Q: What does r2SCAN meta-GGA give for the recoil ejection of SiBr3(SiH) from the surface of HBr/Si(100) at a coverage of 6.8 HBr per nm² (starting from the clean p(2×2) buckled-dimer surface) (entire SiBr3(SiH) fragment knocked perpendicularly away from the surface, initially held by 2 Si–Si bonds with its Si atom 3.10 Å lower than the highest atom, lateral cell area 1.18 nm², 0 K)?
A: The mean Si-Si bond length between it and the surface before the kick is 2.37 Å, the Si-Si bond length within the group (before the kick) is 2.37 Å, the mean d_Si-Br within the group before the kick is 2.22 Å, the r(Si–H) within the group, before the kick is 1.47 Å and the initial net Bader charge of the group is -0.15 e.